TiW3N4 [Imm2, #44], neutral interstitial N (N_{i}), 32-atom cell, from the pure elements by optB88-vdW (remark: doubtful: it includes the strain energy of another functional's geometry) -> formation energy 4.2 eV